Q: What does r²SCAN+U with independent particles and r²SCAN+U's gap give for TiVO3 (R3c)?
A: The polarization-dependent absorption edge shift is 0.00 eV, the electronic contribution to the relative permittivity at the independent-particle level is 10.75, the α at λ = 589 nm is 47.85 per μm and the photovoltaic efficiency limit for an absorber thickness of 30 nm is 14.0 %.

Task: estimate the r2SCAN result for Li2Mn3CoNi3Ga2Ge (Imm2).
Answer: density 7.15 g/cm3, atomization energy per atom 3.75 eV atom⁻¹ and electronic DOS g(E_F) 0.344 per eV per atom